Computed values

[SCAN] Mg2MnGaN4 (space group No. 31): magnetic moment per atom = 0.25 Bohr magnetons per atom
[r²SCAN] TaMnFeSn (space group F-43m), (110) surface, 12.9 Å film: magnetic moment per atom = 1.18 Bohr magnetons per atom
[DFT-LDA] Heusler MnFe2Ge(110) surface, film 4.0 angstroms in thickness: magnetic moment per atom = 2.08 Bohr magnetons per atom
[r²SCAN] Na3SbCo2O6 (space group C2/m), (010) surface, 9.1 Å film: magnetic moment per atom = 0.50 Bohr magnetons per atom
[HSE] MnPtGe(11-20) surface (space group No. 187), film 4.2 angstroms in thickness: magnetic moment per atom = 1.52 Bohr magnetons per atom
[DFT-LDA] CaCoMnGe2(100) surface (space group No. 119), film 5.9 angstroms in thickness: magnetic moment per atom = 0.59 Bohr magnetons per atom
[HISS] Cs3RbGd4Se8 (space group No. 166): magnetic moment per atom = 1.75 Bohr magnetons per atom
[HSEsol] Y2RuFe3 (space group P63/mmc): magnetic moment per atom = 1.19 Bohr magnetons per atom
[r²SCAN] Fe2Ni3Cu (space group P4/mmm), (110) surface, 10.5 Å film: magnetic moment per atom = 1.28 Bohr magnetons per atom
[HSE03] Zr2VSe6 (space group No. 12): magnetic moment per atom = 0.16 Bohr magnetons per atom
[HSE] Mn4CuS8 (space group No. 216) (remark: not the ground state): magnetic moment per atom = 1.00 Bohr magnetons per atom
[r²SCAN] KMnCl3 (space group No. 127) (remark: not the ground state): magnetic moment per atom = 1.00 Bohr magnetons per atom
[GGA-PBEsol] Ti2CrIr(110) surface (space group No. 225), film 8.6 angstroms in thickness: magnetic moment per atom = 0.39 Bohr magnetons per atom
[r²SCAN] Y6MnSn2(10-10) surface (space group No. 189), film 14.0 angstroms in thickness: magnetic moment per atom = 0.01 Bohr magnetons per atom
[MS-PBEl] TaNb6Co6(10-11) surface (space group No. 166), film 4.2 angstroms in thickness: magnetic moment per atom = 0.41 Bohr magnetons per atom
[PBEsol+U] CsRb2Cr3Se6 (space group No. 8): magnetic moment per atom = 0.75 Bohr magnetons per atom